Computed values

Within r2SCAN+rVV10, the lithium thallium thulium chloride Li2TlTmCl6 [R-3] is found to have a distance to the next valence band of 0.52 eV.
MgCl2·2H2O [C2/m] was studied in r2SCAN+rVV10, where its bulk modulus equals 28 GPa.
intermetallic MgVCoRu [F-43m] was studied in r2SCAN meta-GGA, where its unscreened plasma energy of free electrons equals 1.94 eV, its lowest plasmon equals 16.87 eV, its sunlight absorbed by an opaque piece equals 38 %, its daylight through a 10 nm film equals 10 % and its mean interband ε2 from 800 to 2500 nm equals 42.
the aluminum sulfide Al2S3 [C2/m] was studied in r2SCAN meta-GGA, where its electron mass (at 3° from the normal to the bc plane) equals 0.35 m_e, its electron mass (at 3° from c) equals 0.93 m_e and its electron mass (along b) equals 1.1 m_e.